When bulk NbC (NaCl type, Fm-3m) is measured, the band gap is 0 eV (a metal, no gap). With PBEsol, we obtain for the (110) surface of NbC (space group F-43m) (6.8 Å film) a computed band gap of 0.00 eV.